At the PBEsol on HSE06 geometries level, a molybdenum atom occupying a tin lattice site (Mo$_\text{Sn}$) in rutile stannic oxide (charge 0, spin 1, about C2h symmetry, nucleus: Mo with 6 O at 2.01 to 2.06 Å, part of the defect and with the most spin) (remark: not a gapped ground state in this method) shows a net spin on the atom (in its Voronoi cell) of 1.295 electrons. According to r2SCAN on HSE06 geometries, a tungsten atom occupying a hafnium lattice site (W$_\text{Hf}$) in ordered Hf$_{0.5}$Zr$_{0.5}$O$_2$ (space group Pc) (polar orthorhombic phase, Hf and Zr in alternate (001) planes, charge -1, spin 3/2, about C1 symmetry, nucleus: W with 6 O at 2.06 to 2.21 Å, part of the defect and with the most spin) has a net spin on the atom (in its Voronoi cell) of 2.131 electrons. According to HSE, a nitrogen–sulfur defect pair (N$_\text{Si}$–S$_\text{Si}$) in elemental silicon-I (charge 0, spin 1/2, about C3v symmetry, nucleus: Si with 1 N at 1.83 Å and 3 Si at 2.36 to 2.42 Å, 4.58 Å from the atom with the most spin, mean of 3 alike) (remark: the cell is far too small for this state; sensitive to the k-mesh) has a net spin on the atom (in its Voronoi cell) of 0.019 electrons, a net s spin on the atom (in its PAW sphere) of 0.001 electrons, a net p spin on the atom (in its PAW sphere) of 0.003 electrons and a net d spin on the atom (in its PAW sphere) of 0.001 electrons. According to PBEsol on HSE06 geometries, a hafnium–magnesium defect pair (Hf$_\text{Si}$–Mg$_\text{Si}$) in alpha-quartz silicon dioxide (charge -1, spin 1/2, about C1 symmetry, nucleus: Hf with 5 O at 1.92 to 2.39 Å, part of the defect, 2.01 Å from the atom with the most spin) (remark: HSE06, which gave the structure, may spread the hole too far) has a net spin on the atom (in its Voronoi cell) of -0.001 electrons.